Calculated properties

When a surface Hf atom (bonded to 6 O, and to O of the adsorbate; 1.1 Å below the adsorbate-free surface's top heavy atom) beside reacted HCOOH (split into CHO2 (on Hf) and H (on O)) on hydroxylated monoclinic HfO$_2$(001) surface (7.6 bridging OH/nm²) (surface coverage 0.95 nm⁻²) is calculated with HSE06 ΔSCF on r2SCAN+rVV10 geometries (remark: its lab check passed, but had no case like this; its calibration, in a metal, may not carry over; other products may be lower; less sure for a transition metal in a compound), the Hf 4f7/2 BE (vs. E$_{vac}$ of the adsorbate-free surface, one-point calibration to experiment) is 21.83 eV.